DFT results

## Zr₅In₃ in Cmmm, #65
PBEsol results
incompressibility: 101 GPa